Simulation summary

* TiFe5Si2 [P4/mmm]: r2SCAN meta-GGA (remark: the magnetic order is undecided) maximum on-site magnetic moment 2.86 μ_B, magnetisation μ_0M 0.54 T, modulus of the electron spin polarization P(E_F) 75 %, energy gain of the FM state over the most stable alternative spin configuration -1 meV per magnetic atom
* full-Heusler Ru2VSi: r2SCAN meta-GGA (remark: the magnetic order is undecided) maximum on-site magnetic moment 0.94 μ_B, magnetisation μ_0M 0.00 T, modulus of the electron spin polarization P(E_F) 0.00 %, energy gain of the FM state over the most stable alternative spin configuration -3 meV per magnetic atom
* BaLu2Sn2Se [Pmmn]: r2SCAN+rVV10 B_0 61 GPa
* EuSb11As12Te35I [Cm]: r2SCAN+rVV10 computed bandgap 0.0 eV
* (11-21)-oriented ordered Sc0.1Al0.9N surface [P3m1]: r2SCAN meta-GGA (remark: may be polar) surface formation energy 2.4 J/m^2
* ScIn3O6 [R-3]: r2SCANh computed min. direct gap 3.60 eV, computed electronic band gap E_g with SOC included 3.37 eV, mass density 6.34 g/cm3, decomposition energy (negative if stable) 50 meV atom⁻¹
* MnI2 [P-3m1]: r2SCAN+rVV10 mass density 5.09 g/cm3, decomposition energy (negative if stable) -313 meV atom⁻¹, cohesion energy 2.91 eV/atom [lab value: density 5.04 g/cm³ (CdI2 type, from neutron lattice constants), cohesive energy 2.64 eV per atom (heats of formation)]
* ScMoGe [P-62m]: r2SCAN meta-GGA (remark: the magnetic order is undecided) magnetic moment per atom 0.3 μB per atom